Calculated properties

Crystal & Case & Method & Remark & Result \\
\hline
vacancy-compensated In-doped ZrO2 (monoclinic, P21/c) with 6.25% In on cation sites and 1.56% vacancies on O sites & clamped to the polar phase's (001) plane at -2% biaxial strain, in its own lowest orientation, one quasi-random Zr30In2O63 cell & r2SCAN+rVV10 & - & effective coordination number of In 5.9; mean bond length of In 2.151 Å; effective coordination number of Zr 6.6; mean bond length of Zr 2.121 Å; effective coordination number of O 3.4; mean bond length of O 2.122 Å \\
monoclinic (P21/c) HfO2 with In on 6.25% of the cation sites and compensating vacancies on 1.56% of the O sites & clamped to the polar phase's (001) plane at -2% biaxial strain, in its own lowest orientation, one quasi-random Hf30In2O63 cell & r2SCAN+rVV10 & - & effective coordination number of In 5.9; mean bond length of In 2.146 Å; effective coordination number of Hf 6.6; mean bond length of Hf 2.106 Å; effective coordination number of O 3.4; mean bond length of O 2.108 Å \\
(In, H) co-doped rutile TiO2 (1 Ti-site In and 1 interstitial H in 8 f.u.) & lowest arrangement found, stress-free, space group P1 & r2SCAN+rVV10 & not checked against measurements & effective coordination number of In 6; largest displacement of In from its ideal site 0.03 Å; largest displacement of O from its ideal site 0.23 Å; mean bond length of H 0.980 Å; shortest bond of H 0.980 Å; effective coordination number of H 1 \\